First-principles data

HfSi2O6 (Cm); DFT (r2SCAN) (remark: without LO-TO splitting); highest-frequency Γ mode without LO–TO splitting: 910 cm⁻¹